DFT results

crystal & symmetry & method & density of states within about 0.2 eV of the Fermi level [states/eV per atom] \\
\hline
InAl$_{2}$NSb$_{2}$ & No. 8 & r²SCAN+D4 & 0.241 \\
intermetallic Hf$_{5}$Rh & No. 12 & r²SCAN & 0.961 \\